Simulation summary

orthorhombic Zr$_{2}$Pb$_{4}$Sb$_{2}$O$_{13}$ [No. 44], -1.2% strain applied along the [100] axis | r²SCAN | effective mass of electrons 0.36 mₑ
rhombohedral HfSiC$_{2}$ [No. 160], (0001) biaxial strain, ε = +2% | HSE06@PBE | calculated band-gap energy 2.1 eV